Crystal	Space group	Method	Atomic volume [Å³ per atom]
sodium bismuth selenide Na3BiSe3	P213	GGA-PBE	26